GdTe2 (space group Immm) by DFT (r2SCAN) -> V/N 31.6 Å3/atom